First-principles data

A Ru atom occupying a Ti lattice site (Ru_{Ti}) in tetragonal SrTiO3 (charge 0, spin 1, about C1 symmetry, nucleus: Sr with 12 O at 2.65 to 2.87 Å, 3.39 Å from the atom with the most spin) was studied in r2SCAN on HSE06 geometries (remark: some of the distortion may be the host's own; the sign means little, as η is near 1), where its nuclear quadrupole coupling constant of ⁸⁷Sr equals 2.84 MHz.